Calculated properties

## monoclinic MoO7W2 in #4
r²SCAN results
total magnetic moment per atom: 0.0 μB per atom

## GaAl2MoTe6 in P2/c
r2SCAN+rVV10 results
remark: the magnetic order is undecided
largest local moment: 1.69 Bohr magnetons
saturation magnetic polarisation Js: 0.00 T
absolute value of the spin polarization at EF: 0.00 %

## VCr4Sb5 in P63/mmc
r²SCAN results
bulk modulus B0: 79 GPa

## orthorhombic Cr4Ga3N3V2 in #63
r²SCAN results
theoretical density: 6.66 g/cm³
energy relative to competing phases: 60 meV per atom
atomization energy per atom: 4.45 eV per atom
DOS(EF): 0.41 per eV per atom

## xenotime yttrium phosphate in #141
r2SCAN+rVV10 results
theoretical density: 4.29 g/cm³
energy relative to competing phases: -211 meV per atom
atomization energy per atom: 6.57 eV per atom
measured: density = 4.307 g/cm³ (xenotime (zircon type), 299 K, X-ray density, X-ray diffraction)

## tetragonal ordered Sc0.8Al0.2N in #87
r²SCAN results
mean atomic volume: 11 Å³/atom

## trigonal Bi2Li2Te2Ti3 in #164
r²SCAN results
theoretical density: 6.48 g/cm³
energy relative to competing phases: 100 meV per atom
atomization energy per atom: 3.51 eV per atom
DOS(EF): 0.09 per eV per atom

## monoclinic Au2Hf2O5 in #14
r2SCAN+rVV10 results
mean atomic volume: 12 Å³/atom